Q: What does RPBE//r²SCAN+rVV10 give for the reaction O-InEt2* + H2O → O-InEt(OH)* + C2H6 (co-reactant's ligand exchange; following O-H* + InEt3 → O-InEt2* + C2H6; the grafted In is bonded to one O and one OH of the surface) on α-cristobalite SiO2(101) with 4.9 single silanols per nm² (1.63 nm² cell) (remark: r2SCAN+rVV10 missed its lab check on barriers)?
A: The intrinsic activation energy (adsorbed state to transition state) is 1.13 eV, the transition-state energy relative to the separated reactants is 0.67 eV and the reverse energy barrier from the product state before desorption is 1.24 eV.

Q: What does r²SCAN+rVV10 give for the reaction Si-H* + VCl4 → Si-VCl3* + HCl (ligand exchange on a hydrogen-ended surface) on Si(100)-(2×1), with one H on each dimer atom (1.18 nm² cell) (remark: not checked against measurements)?
A: The ΔE‡ (from the adsorbed state) is 1.25 eV, the transition-state energy relative to the separated reactants is 0.86 eV, the energy barrier of the reverse surface reaction, from adsorbed products is 0.39 eV and the effective energy barrier including the desorption step (largest climb from any state to any later state) is 1.25 eV.

Task: estimate the rev-vdW-DF2//r²SCAN+rVV10 result for the etch step (*Ge)Si(OH)3 + HF(g) + H2O(g) → *GeH + H2O(g) + SiF(OH)3(g) (HF breaking the last Si-Ge back bond, with H2O as the proton's relay) on (111) surface of germanium with every outermost atom terminated by a single hydrogen atom (1.25 nm² surface cell) (remark: r2SCAN+rVV10 missed its lab check on barriers).
Answer: barrier height ΔE‡ above the adsorbed pre-reaction complex 1.01 eV, transition-state energy relative to the separated reactants -0.04 eV and backward activation energy Ea,b (adsorbed products as reference) 1.55 eV

Q: What does HSE06-D3(BJ)//r²SCAN+rVV10 give for the reaction N-GaMe2* + N2H4 → N-GaMe(NHNH2)* + CH4 (co-reactant's ligand exchange; following N-H* + GaMe3 → N-GaMe2* + CH4; the grafted Ga is bonded to one N and one NH2 of the surface) on β-Si3N4(0001) with 6.0 NH2 and 6.0 NH per nm² (1.50 nm² cell) (remark: r2SCAN+rVV10 missed its lab check on barriers)?
A: The intrinsic activation energy (adsorbed state to transition state) is 1.57 eV, the transition-state energy relative to the separated reactants is 1.01 eV and the activation energy of the back reaction from an intermediate is 2.03 eV.